gaseous MoOBr2 / PBE0-D3(BJ) / bond length between the central Mo atom and the ligand Br atom: 2.412 Å / bond length between the central Mo atom and the ligand O atom: 1.64 Å / IAO charge on the central Mo: 1.18 e / net Bader charge on the Mo center: 1.78 e
gaseous RuI4, name: ruthenium tetraiodide / binary-encounter-Bethe (BEB) theory on Hartree-Fock orbitals with an ωB97M-V threshold (remark: not checked against measurements; its ionization threshold is unsure; Hartree-Fock's electronic state may differ from DFT's) / total electron impact ionisation cross-section at 70 eV: 24.5 Å² / total electron impact ionisation cross-section at 100 eV: 22.7 Å² / total electron impact ionisation cross-section at 200 eV: 16.8 Å² / total electron impact ionisation cross-section at 500 eV: 9.41 Å² / total electron impact ionisation cross-section at 1000 eV: 5.59 Å²